At the DFT-PBEsol level, LuMn4Al8 in I4/mmm (+3.6% shear strain between [110] and [001]) shows a nearest-neighbor distance averaged over all atoms of 2.531 Å, a shortest Lu–neighbor distance in the first coordination shell of 2.949 Å and a first-shell Lu bond distance (max.) of 3.340 Å.

At the DFT-PBEsol level, trigonal LaScO$_{3}$ in P3m1 shows a CBM effective mass of 1.78 m_0.

According to DFT-PBE, cubic Cr$_{4}$Al$_{13}$Si$_{4}$ in F$\bar{4}$3m has a max. atomic spin moment m$_{s}$ of 0.350 μB.

At the PET-OMAD-S (machine-learned potential) level, Ga2PSb in P-4m2 (+3% biaxial strain in the (001) plane, other dimensions held) (remark: without LO-TO splitting) shows a maximum zone-center phonon frequency (no LO-TO splitting) of 297 cm^-1.

According to PBE+D3(BJ), a two-dimensional crystal of BiSb$_{3}$Te$_{6}$ (+1.5% biaxial strain in its plane) has a strain energy per atom of 3.458 meV per atom and a mean in-plane stress (σ$_{xx}$ + σ$_{yy}$)/2 (negative in compression) of 1.114 N/m.

At the SevenNet-0 (machine-learned potential) level, rhombohedral Ca$_{2}$NBr in R$\bar{3}$m (+1.5% biaxial strain in the (0001) plane) shows a strain energy per atom of 3.641 meV per atom and an average of the two in-plane principal stresses (tension taken as positive) of 1.770 GPa.

At the DFT-r2SCAN level, Pb2ZrTiO6 in Pmm2 (-1% biaxial strain in the (001) plane) shows a computed minimum direct energy gap of 2.728 eV.

At the PBE+D3 level, rhombohedral Ga$_{6}$PAs$_{4}$Sb in R3 (remark: doubtful: it includes the strain energy of another functional's geometry) shows an E$_{f}$ of -0.31 eV per atom.